{"formula": "Ta₈AlGaGe₂", "sg": "P422", "case": "-1.2% equibiaxial strain in (001)", "xc": "PET-OMAD-S (machine-learned potential)", "energy relative to the unstrained cell [meV/atom]": 4.800, "mean in-plane stress, positive in tension [GPa]": -3.916}
{"formula": "GaAl3BP5", "sg": "R3m", "xc": "SevenNet-l3i5 (machine-learned potential)", "lowest optical phonon at the zone centre (negative if imaginary) [cm⁻¹]": 64.60}
{"formula": "Cu2InAlTe4", "sg": "I-42m", "xc": "HSE06", "computed smallest direct gap [eV]": 1.154}
{"formula": "Cd₃HgSTe₃", "sg": "P3m1", "xc": "SOGGA11", "electron effective mass [m_e]": 0.11}
{"formula": "HfAl5", "sg": "Cmmm", "xc": "LAK", "remark": "doubtful: it includes the strain energy of another functional's geometry", "formation energy [eV/atom]": -0.20}
{"formula": "In₂Ga₄AlAsSb₆", "sg": "Cm", "xc": "HISS", "electron effective mass [m_e]": 0.06}
{"formula": "half-Heusler ScPtSb", "sg": "F-43m", "case": "-1% biaxial strain in the (110) plane", "xc": "PET-MAD-S 1.6 (machine-learned potential)", "energy relative to the unstrained cell [meV/atom]": 3.019, "mean in-plane stress, positive in tension [GPa]": -2.245}
{"formula": "BiSbAlS4Br", "sg": "Cm", "xc": "r2SCAN+D3(BJ)", "remark": "without LO-TO splitting", "highest zone-center phonon [cm-1]": 369}
{"formula": "L12 ScIr₃", "sg": "Pm-3m", "xc": "HSEsol", "density of states within about 0.2 eV of the Fermi level [states/eV per atom]": 0.783, "mean Fermi velocity [10⁵ m/s]": 4.653}
{"formula": "Ge₄TeSeS₄", "sg": "P1", "xc": "PBEsol", "remark": "doubtful: the cell and its end members may not have kept one structure", "energy of mixing from Ge2TeS2 and Ge2SeS2 in the Cc structure [meV/atom]": 2.420}
{"formula": "MgLa₂Al", "sg": "Fm-3m", "xc": "PET-OMAD-S (machine-learned potential)", "elastic constant C11 [GPa]": 41.43, "elastic constant C12 [GPa]": 42.51, "elastic constant C44 [GPa]": 33.84}
{"formula": "CuIn₄AlTe₈", "sg": "P-42m", "xc": "PET-OMat-S (machine-learned potential)", "lowest optical phonon at the zone centre (negative if imaginary) [cm⁻¹]": 35.49}